DFT results

Within transition-state theory on rev-vdW-DF2//r2SCAN+rVV10 (no better than guessing on published processes), the initial uptake of tricarbonyl(trimethylenemethane)ruthenium after the inhibitor butanal (100 Pa; a full layer wherever it stays) on bare Ru(0001) compared with β-Si3N4(0001) terminated by 6.0 OH and 6.0 NH groups per nm² (precursor pressure at the surface 10 Pa) (remark: this method missed its lab check on sticking probabilities; first steps on ideal surfaces, not a film's selectivity; the slab has a lower form; this approach missed its lab check on selectivity; uptake on Ru(0001) may be too high; uptake on hydroxylated Si3N4 may be too low) is found to have a log10 of the uptake rate on Ru(0001) over that on hydroxylated Si3N4 at 150 °C of 2.4.